Calculated properties

crystal	symmetry	theory	remark	result
hexagonal La3WO6(BO3)	P6_3, hexagonal	r²SCAN	-	ω_max 1321 cm⁻¹; maximum longitudinal phonon frequency at the Gamma point 1321 cm⁻¹; centroid of the phonon DOS 388 cm⁻¹; Debye temperature θD from the average phonon frequency 744 K; width of the widest forbidden frequency range between phonon bands 309 cm⁻¹; zero-point vibrational energy (ZPVE) 72.1 meV atom⁻¹
monoclinic Ba3TaO6	C2/m, monoclinic	r²SCAN	has imaginary modes; may be too low, without LO-TO splitting	ω_max 727 cm⁻¹
orthorhombic Sr2Al6O11	Pnnm, orthorhombic	r²SCAN	-	ω_max 967 cm⁻¹; centroid of the phonon DOS 446 cm⁻¹; Debye temperature θD from the average phonon frequency 855 K; width of the widest forbidden frequency range between phonon bands 0 cm⁻¹; zero-point vibrational energy (ZPVE) 82.9 meV atom⁻¹; cv at 298 K 0.628 kJ/(kg K)
gamma-selenium dioxide	Pmc2_1, orthorhombic	r2SCAN+rVV10	-	ω_max 958 cm⁻¹; maximum longitudinal phonon frequency at the Gamma point 958 cm⁻¹; centroid of the phonon DOS 362 cm⁻¹; Debye temperature θD from the average phonon frequency 695 K; width of the widest forbidden frequency range between phonon bands 136 cm⁻¹; zero-point vibrational energy (ZPVE) 67.4 meV atom⁻¹
orthorhombic KNa2GaO3	Pnma, orthorhombic	r²SCAN	-	ω_max 762 cm⁻¹; maximum longitudinal phonon frequency at the Gamma point 762 cm⁻¹; centroid of the phonon DOS 273 cm⁻¹; Debye temperature θD from the average phonon frequency 524 K; width of the widest forbidden frequency range between phonon bands 194 cm⁻¹; zero-point vibrational energy (ZPVE) 50.8 meV atom⁻¹
MnO(SeO4)	C2/c	r2SCAN+U	-	ω_max 912 cm⁻¹; centroid of the phonon DOS 423 cm⁻¹; Debye temperature θD from the average phonon frequency 811 K; width of the widest forbidden frequency range between phonon bands 0 cm⁻¹; zero-point vibrational energy (ZPVE) 78.7 meV atom⁻¹; cv at 298 K 0.575 kJ/(kg K)
Li2SnF6	P42/mnm	r²SCAN	-	ω_max 632 cm⁻¹; maximum longitudinal phonon frequency at the Gamma point 632 cm⁻¹; centroid of the phonon DOS 303 cm⁻¹; Debye temperature θD from the average phonon frequency 581 K; width of the widest forbidden frequency range between phonon bands 0 cm⁻¹; zero-point vibrational energy (ZPVE) 56.3 meV atom⁻¹
CuMg14FeO16	Pmmm	r2SCAN+U	has imaginary modes; may be too low, without LO-TO splitting	ω_max 669 cm⁻¹
CrPO4	Imma	r2SCAN+U	-	ω_max 1282 cm⁻¹; maximum longitudinal phonon frequency at the Gamma point 1276 cm⁻¹; centroid of the phonon DOS 522 cm⁻¹; Debye temperature θD from the average phonon frequency 1002 K; width of the widest forbidden frequency range between phonon bands 112 cm⁻¹; zero-point vibrational energy (ZPVE) 97.1 meV atom⁻¹
cubic Rb3P6N11	P4_132, cubic	r²SCAN	-	ω_max 1265 cm⁻¹; centroid of the phonon DOS 548 cm⁻¹; Debye temperature θD from the average phonon frequency 1051 K; width of the widest forbidden frequency range between phonon bands 56 cm⁻¹; zero-point vibrational energy (ZPVE) 101.9 meV atom⁻¹; cv at 298 K 0.498 kJ/(kg K)
orthorhombic Sr2CaF6	Immm, orthorhombic	r²SCAN	-	ω_max 421 cm⁻¹; maximum longitudinal phonon frequency at the Gamma point 421 cm⁻¹; centroid of the phonon DOS 229 cm⁻¹; Debye temperature θD from the average phonon frequency 439 K; width of the widest forbidden frequency range between phonon bands 0 cm⁻¹; zero-point vibrational energy (ZPVE) 42.5 meV atom⁻¹
tetragonal NdAg2Ge2	I4/mmm, tetragonal	r²SCAN	-	ω_max 262 cm⁻¹; centroid of the phonon DOS 123 cm⁻¹; Debye temperature θD from the average phonon frequency 235 K; width of the widest forbidden frequency range between phonon bands 70 cm⁻¹; zero-point vibrational energy (ZPVE) 22.8 meV atom⁻¹; cv at 298 K 0.238 kJ/(kg K)
monoclinic CuMnInSe3	Cm, monoclinic	r2SCAN+rVV10	may be too low, without LO-TO splitting	ω_max 241 cm⁻¹
monoclinic Co3FeO8	Cc, monoclinic	r2SCAN+U	may be too low, without LO-TO splitting	ω_max 683 cm⁻¹
MoAl4	Cm	r²SCAN	-	ω_max 434 cm⁻¹; centroid of the phonon DOS 252 cm⁻¹; Debye temperature θD from the average phonon frequency 483 K; width of the widest forbidden frequency range between phonon bands 0 cm⁻¹; zero-point vibrational energy (ZPVE) 46.8 meV atom⁻¹; cv at 298 K 0.536 kJ/(kg K)
tetradymite-type Sb2Te2Se	R-3m	r2SCAN+rVV10	may be too low, without LO-TO splitting	ω_max 186 cm⁻¹
triclinic SrGe2O5	P-1, triclinic	r²SCAN	-	ω_max 865 cm⁻¹; centroid of the phonon DOS 386 cm⁻¹; Debye temperature θD from the average phonon frequency 741 K; width of the widest forbidden frequency range between phonon bands 51 cm⁻¹; zero-point vibrational energy (ZPVE) 71.8 meV atom⁻¹; cv at 298 K 0.471 kJ/(kg K)
monoclinic EuCl3·6H2O	P2/c, monoclinic	r2SCAN+rVV10	-	ω_max 3629 cm⁻¹; maximum longitudinal phonon frequency at the Gamma point 3629 cm⁻¹; centroid of the phonon DOS 1022 cm⁻¹; Debye temperature θD from the average phonon frequency 1960 K; width of the widest forbidden frequency range between phonon bands 1746 cm⁻¹; zero-point vibrational energy (ZPVE) 190.0 meV atom⁻¹
AgHfSi2O7	C2	r²SCAN	-	ω_max 1110 cm⁻¹; maximum longitudinal phonon frequency at the Gamma point 1110 cm⁻¹; centroid of the phonon DOS 441 cm⁻¹; Debye temperature θD from the average phonon frequency 847 K; width of the widest forbidden frequency range between phonon bands 115 cm⁻¹; zero-point vibrational energy (ZPVE) 82.1 meV atom⁻¹
trigonal SrTaAsO6	P312, trigonal	r²SCAN	-	ω_max 771 cm⁻¹; centroid of the phonon DOS 381 cm⁻¹; Debye temperature θD from the average phonon frequency 731 K; width of the widest forbidden frequency range between phonon bands 56 cm⁻¹; zero-point vibrational energy (ZPVE) 70.9 meV atom⁻¹; cv at 298 K 0.376 kJ/(kg K)
monoclinic Ca2CoTeO6	P2_1/c, monoclinic	r2SCAN+U	-	ω_max 730 cm⁻¹; maximum longitudinal phonon frequency at the Gamma point 718 cm⁻¹; centroid of the phonon DOS 347 cm⁻¹; Debye temperature θD from the average phonon frequency 666 K; width of the widest forbidden frequency range between phonon bands 45 cm⁻¹; zero-point vibrational energy (ZPVE) 64.6 meV atom⁻¹
monoclinic YSnTe3	C2/m, monoclinic	r2SCAN+rVV10	has imaginary modes; may be too low, without LO-TO splitting	ω_max 183 cm⁻¹
calcite-type AlBO3	R-3c	r²SCAN	-	ω_max 1452 cm⁻¹; maximum longitudinal phonon frequency at the Gamma point 1452 cm⁻¹; centroid of the phonon DOS 616 cm⁻¹; Debye temperature θD from the average phonon frequency 1182 K; width of the widest forbidden frequency range between phonon bands 292 cm⁻¹; zero-point vibrational energy (ZPVE) 114.5 meV atom⁻¹
monoclinic BaHfGe2O7	C2, monoclinic	r²SCAN	-	ω_max 899 cm⁻¹; centroid of the phonon DOS 366 cm⁻¹; Debye temperature θD from the average phonon frequency 702 K; width of the widest forbidden frequency range between phonon bands 158 cm⁻¹; zero-point vibrational energy (ZPVE) 68.1 meV atom⁻¹; cv at 298 K 0.361 kJ/(kg K)
orthorhombic CaHf2F11	Ibam, orthorhombic	r²SCAN	has imaginary modes; may be too low, without LO-TO splitting	ω_max 626 cm⁻¹
tetragonal CdIn2GeAs4	I-42m, tetragonal	r2SCAN+rVV10	may be too low, without LO-TO splitting	ω_max 266 cm⁻¹
ZrPtSi	Pnma	r²SCAN	may be too low, without LO-TO splitting	ω_max 388 cm⁻¹
xenotime yttrium phosphate	-	r²SCAN	-	ω_max 1184 cm⁻¹; maximum longitudinal phonon frequency at the Gamma point 1184 cm⁻¹; centroid of the phonon DOS 485 cm⁻¹; Debye temperature θD from the average phonon frequency 931 K; width of the widest forbidden frequency range between phonon bands 301 cm⁻¹; zero-point vibrational energy (ZPVE) 90.2 meV atom⁻¹
tetragonal Na2YbGeO4	I-42m, tetragonal	r²SCAN	may be too low, without LO-TO splitting	ω_max 690 cm⁻¹
tetragonal NaMnAs	P4/nmm, tetragonal	r²SCAN	-	ω_max 255 cm⁻¹; maximum longitudinal phonon frequency at the Gamma point 253 cm⁻¹; centroid of the phonon DOS 156 cm⁻¹; Debye temperature θD from the average phonon frequency 300 K; width of the widest forbidden frequency range between phonon bands 0 cm⁻¹; zero-point vibrational energy (ZPVE) 29.1 meV atom⁻¹
monoclinic rubidium tetrabromozincate (Rb2ZnBr4)	P2_1/c, monoclinic	r2SCAN+rVV10	-	ω_max 243 cm⁻¹; maximum longitudinal phonon frequency at the Gamma point 243 cm⁻¹
monoclinic MgMnGe2O6	C2/c, monoclinic	r2SCAN+U	-	ω_max 893 cm⁻¹; maximum longitudinal phonon frequency at the Gamma point 884 cm⁻¹; centroid of the phonon DOS 392 cm⁻¹; Debye temperature θD from the average phonon frequency 753 K; width of the widest forbidden frequency range between phonon bands 76 cm⁻¹; zero-point vibrational energy (ZPVE) 73.0 meV atom⁻¹